Calculated properties

compound	symmetry	system	theory	mean atomic volume [A^3/atom]
In<sub>4</sub>PAsSb<sub>2</sub>	R3m, No. 160	ε<sub>biax</sub> = -1% in the (0001) plane	SevenNet-0 (machine-learned potential)	31.9
Ti2Si3C5	R3m	-1.2% biaxial strain in the (0001) plane	PET-OMat-S (machine-learned potential)	11.4
CsRbAl<sub>2</sub>BrCl<sub>5</sub>	Imm2, No. 44	-	PET-OMat-S+D3(BJ) (machine-learned potential)	28.8
intermetallic AlWMoNi	F-43m, No. 216	-	PBE	14.4
nickel molybdenum tungsten silicide (Ni<sub>2</sub>MoWSi<sub>8</sub>)	C222, No. 21	-	PBE	13.3
ordered InP<sub>0.75</sub>As<sub>0.25</sub>	Cm, No. 8	-	PBE	27.2
titanium vanadium oxide (TiVO<sub>4</sub>)	I-4m2, No. 119	initial space group Imm2	MACE-MPA-0 (machine-learned potential)	11.6
TaW5N6	Pm	+0.8% biaxial strain in the (001) plane	PET-OMat-S (machine-learned potential)	10.6
SnGeBi2Te5	R3m	-1% biaxial strain in the (0001) plane	LDA	31.1
intermetallic WCu	P4/nmm, No. 129	ε<sub>biax</sub> = +1.6% in the (100) plane	PBEsol	14.1
CeAlSn	I41md	-2.4% biaxial strain in the (001) plane	PET-OMat-S (machine-learned potential)	25.3
ordered InP<sub>0.5</sub>Sb<sub>0.5</sub>	P3m1, No. 156	ε<sub>biax</sub> = +0.5% in the (11-20) plane	MACE-MPA-0 (machine-learned potential)	31.3
ordered W<sub>0.5</sub>Mo<sub>0.5</sub>O<sub>3</sub>	Imma, No. 74	uniaxially strained by +1% along [010]	MACE-MPA-0 (machine-learned potential)	14.6
cesium manganese fluoride (Cs<sub>3</sub>Mn<sub>2</sub>F<sub>7</sub>)	I4/mmm, No. 139	-	PBE+U	19.1
manganese oxide (Mn<sub>6</sub>O)	P-31m, No. 162	-	PBE	10.2
ordered In<sub>0.6</sub>Ga<sub>0.4</sub>As	I-4m2, No. 119	ε<sub>biax</sub> = -1% in the (100) plane	optB88-vdW	27.3